First-principles data

1. HfN on BP(001): r²SCAN interface energy 0.63 J/m²